Computed values

- LaO$_{12}$Pd$_{7}$ (Im$\bar{3}$): r2SCAN ΔE$_{f}$ -0.93 eV/atom
- Ti2Mn2Ir2GaSi (P-4m2): r2SCAN ΔE$_{f}$ -0.64 eV/atom
- BO$_{3}$Sb (P$\bar{1}$): r²SCAN+rVV10 ΔE$_{f}$ -1.98 eV/atom
- Ag2Cr2AsS6 (C2/m): r2SCAN ΔE$_{f}$ -0.54 eV/atom